Calculated properties

r²SCAN+rVV10 with HSE06 band edges run on Fd-3m TiW(100) [bcc (100)] on P4mm PbTiO3(100) (remark: this method failed a lab check: a barrier's change between two metals on one substrate) finished: electron injection barrier = 0.26 eV, hole injection barrier = 2.60 eV